Calculated properties

The (10-10) facet of hexagonal Ir3HfCa2 (#194) (14.7 Å thin film) was studied in HSE, where its calculated VBM–CBM gap equals 0.00 eV. Within r²SCAN, a two-dimensional (2D) nanosheet of BiSbSeTe2 is found to have a calculated VBM–CBM gap of 0.95 eV. Within HSE12, orthorhombic PbKBr3 (#63) is found to have a calculated VBM–CBM gap of 3.94 eV. Within WC, monoclinic Bi3Na6K6Sb (#8) (remark: doubtful: the gap is so narrow that the bands may be crossed or inverted) is found to have a calculated VBM–CBM gap of 0.09 eV.